formula, symmetry, method, Θ_D (elastic) [K]
TiAuAl, P-6m2, MACE-MPA-0 (machine-learned potential), 315.9